{"compound": "dangling bond on a Ga atom bonded to three N, with O added, near the interface of Si₃N₄ on the polar orientations of GaN", "system": "0.6 Å into the GaN from its (0001) gallium-face interface with Si₃N₄ (interface 1)", "method": "HISS", "remark": "one site in one model; shallow levels aren't counted; a lower structure may be missing; the passivant also bonds to other atoms; the defect moves or rebonds away from this site", "energetically favoured charge state with E_F at the top of the GaN valence band [e]": 1, "q(E_F = E_CBM), GaN [e]": -1}